When a single adatom of Ru on Cu(100) with one quarter of its top-layer sites taken by Si is calculated with r2SCAN+rVV10 (remark: functionals disagree on its spin; the added element's arrangement is assumed), the distance to the nearest Cu atom (at the easiest hop's saddle) is 2.35 Å, the height above the clean surface's outermost atom (at the easiest hop's saddle) is 1.71 Å, the Bader charge (at the easiest hop's saddle) is 0.09 e and the magnitude of its Hirshfeld spin moment (at the easiest hop's saddle) is 2.28 μB.